Computed values

barium yttrium oxide Ba$_{3}$Y$_{4}$O$_{9}$ (space group R32), (01$\bar{1}$5) slab; r2SCAN; surface formation energy: 1.02 J/m²
nickel zirconium silicide Ni$_{2}$ZrSi (space group P6$_{3}$/mmc), (10$\bar{1}$6) slab; r2SCAN; surface formation energy: 2.33 J/m²
PtRuP8F24 (space group C2), (112) surface; r²SCAN+rVV10 (remark: perhaps lowered by a distortion); surface formation energy: 0.09 J/m²
Er2NiRhSb2 (space group P-4m2), (110) surface, no spin; r²SCAN+rVV10; surface formation energy: 1.44 J/m²
LaGdO$_{3}$ (lanthanum gadolinium oxide) (space group Pnma), (100) slab; r2SCAN; surface formation energy: 1.01 J/m²
intermetallic LaRh (space group P6$_{3}$/mmc), (21$\bar{3}$0) slab; r2SCAN (remark: perhaps lowered by a distortion); surface formation energy: 0.45 J/m²
Zr$_{3}$GeO$_{8}$ (space group I$\bar{4}$2m), (110) slab; r2SCAN; surface formation energy: 1.59 J/m²
BaSi$_{4}$O$_{9}$ (space group C2/m), (100) slab; r2SCAN; surface formation energy: 0.53 J/m²
beryllium hafnium nitride Be$_{2}$HfN$_{2}$ (space group R$\bar{3}$m), (0001) slab; r2SCAN; surface formation energy: 0.07 J/m²
ruthenium boride Ru$_{14}$B$_{9}$ (space group P$\bar{6}$), (0001) slab; r2SCAN; surface formation energy: 2.59 J/m²
Zr5Se8 (space group Cm), (100) surface; r²SCAN+rVV10; surface formation energy: 0.18 J/m²
intermetallic Ba$_{4}$Tb$_{8}$Rh$_{14}$Ir$_{9}$ (space group P2/m), (001) slab, another cut; r2SCAN; surface formation energy: 0.51 J/m²